Computed values

Within LDA, triclinic NiPdPt2S8 [P-1] (remark: doubtful: it relaxed to a cell whose proportions differ from the given one's by over 8%) is found to have an energy of mixing ΔE_mix (reference states: PtNiS4 and PtPdS4, both in space group C2/m) of 1.568 meV atom⁻¹.